Computed values

At the HISS level, Rh on Ga's site in zinc-blende GaAs [F-43m] (net spin 2 μB at charge 0 and 3 μB at charge -1) (remark: the spin is unsure; this method missed its lab check) shows an ε(0/-) − E_v of 0.62 eV and an E_c − ε(0/-) of 1.10 eV. According to HSE06 + a hydrogenic model with r2SCAN's band mass, a Liᵢ center in InSb-I (remark: an unsure finite-size correction; a lower state may be missing; spin-orbit coupling matters here, and is left out; this method missed its lab check) has an ε(+/0) − E_v of 0.36 eV and an E_c − ε(+/0) of 0.00 eV. According to rev-vdW-DF2, one Ni adatom on the Se-terminated face of free-standing Janus MoSSe monolayer (2H phase) (remark: such values missed their lab check) has an ε(+/0) − E_v of -0.25 eV, an E_c − ε(+/0) of 1.87 eV and a (+1/0) transition level referenced to vacuum of -6.12 eV. According to HSE, a Rh_Ge center in Ge₄Se₃S [P-1] (an ordered alloy, on the 2i site with 1 S + 2 Se neighbours at a mean 2.53 Å) (remark: less sure for a partly filled d or f shell; a lower state may be missing) has an ε(+/0) − E_v of 0.36 eV and an E_c − ε(+/0) of 1.10 eV. At the r²SCAN level, a W_Cd center in cubic CdTe (in its lowest form at each charge) (remark: not checked against measurements) shows an ε(+/0) − E_v of 1.12 eV, a pressure coefficient of ε(+1/0) − E_V of -22 meV/GPa and a pressure coefficient of E_C − ε(+1/0) of 102 meV/GPa. At the PBEsol on r2SCAN geometries level, Mn_i in amorphous HfSiO₄ (mean over cells' lowest sites) (remark: not checked against measurements; a learned potential made the glass) shows an ε(3+/2+) − E_v of 0.91 eV and an ε(2+/0) − E_v of 2.96 eV. At the HISS level, Mg on Si's site next to interstitial H in 4H-SiC [P63mc] (on the quasi-cubic site of Si, net spin 2 μB at charge +1 and 1 μB at charge 0, in a metastable form at charge +1) (remark: this method missed its lab check) shows an ε(+/0) − E_v of 0.40 eV and an E_c − ε(+/0) of 3.28 eV. According to HSE, a P_Se center in orthorhombic Sb₂Se₃ [Pnma] (on the 4c site with 3 Sb neighbours at a mean 2.87 Å) (remark: not checked against measurements) has an ε(+/-) − E_v of 0.64 eV and an E_c − ε(+/-) of 0.80 eV. According to r²SCAN, O interstitial defect in a low-density amorphous InGaZnO₄ network (5.53 g cm⁻³) (at a site where it rests at charge 0 as a peroxide ion, with O bonded to Zn at 2.00 Å, Ga at 2.05 Å, In at 2.38 Å, and O bonded to Zn at 1.97 Å, Zn at 2.11 Å) (remark: a learned potential made the glass; not checked against measurements, and a related check on crystals missed; one site in one model; includes a lasting rearrangement of the glass) has an ε(0/2-) − E_v of 0.51 eV. According to rev-vdW-DF2, Pb on Se's site in free-standing monolayer 2H-MoSe2 (remark: such values missed their lab check) has an ε(+/0) − E_v of 0.16 eV, an E_c − ε(+/0) of 1.33 eV, a (+1/0) transition level referenced to vacuum of -5.37 eV, an ε(0/-) − E_v of 1.09 eV, an E_c − ε(0/-) of 0.41 eV and a (0/-1) transition level referenced to vacuum of -4.45 eV. According to DD-RSH-CAM, a Ca_Hf center in HfZrO₄ [P2₁] (an ordered alloy) has an ε(0/2-) − E_v of 1.83 eV and an E_c − ε(0/2-) of 4.90 eV. According to G0W0 from r2SCAN + r2SCAN relaxation energies, a Se_O center in hexagonal GeO₂ (remark: a charge may not be stable; the host's gap may be too narrow; not converged with the cell's size; not checked against measurements) has an ε(2+/+) − E_v of 2.21 eV. At the HSE level, a Pt_Sn center in ordered inverse spinel Zn₂SnO₄ [P4₁22] (remark: spin-orbit coupling matters here, and is left out; less sure for a partly filled d or f shell; the carriers may be the host's own; a charge may not be stable; the host's gap may be too narrow) shows an ε(+/0) − E_v of 0.63 eV and an E_c − ε(+/0) of 2.68 eV. At the r²SCAN level, Sc on Al's site in alpha-Al2O3 [R-3c] (in its lowest form at each charge) (remark: not checked against measurements) shows an ε(0/-) − E_v of 6.87 eV, a pressure coefficient of ε(0/-1) − E_V of 17 meV/GPa and a pressure coefficient of E_C − ε(0/-1) of 33 meV/GPa. According to DD-r2SCAN, a Zn_Hf center in hafnon (HfSiO₄) (net spin 1 μB at charge -1 and 0 μB at charge -2) (remark: one charge is never the lowest (negative U)) has an ε(-/2-) − E_v of 1.82 eV and an E_c − ε(-/2-) of 6.77 eV. According to r2SCAN+rVV10 with spin–orbit coupling, Cl on N's site beside Cl on N's site in free-standing monolayer h-BN (remark: the same atoms are lower as another defect; such values missed their lab check) has an ε(0/-) − E_v of 4.06 eV and a (0/-1) transition level referenced to vacuum of -1.98 eV.